First-principles data

[ωB97M-V/C-PCM//B3LYP-D4] aqueous Si–N bond cleavage in Si(NHSiH3)2F-NHSiH3 (Si3N4 cluster model) by H2O with the assistance of H2SO4, 3 further explicit waters, etchant at 1 mol/L, its parts already together, associative path (remark: this method missed its lab check): INT6 adduct free energy at 25 °C referenced to infinitely separated reactants = -1.2 kJ/mol